[HSE06 hybrid DFT] Bi2S3 (bismuth sulfide) (space group #11): calculated minimum direct band gap = 1.838 eV, median optical transition energy = 4.020 eV; vs measured: Bi2S3 (Pnma): smallest direct gap = 1.7 eV (electrodeposited film)
[WC] LiHfRhGe (space group F-43m): calculated minimum direct band gap = 1.962 eV
[PBE0] Al2Fe (space group #70): calculated minimum direct band gap = 1.946 eV
[HSE06 hybrid DFT] NbLaCa2O6 (space group #12): calculated minimum direct band gap = 4.777 eV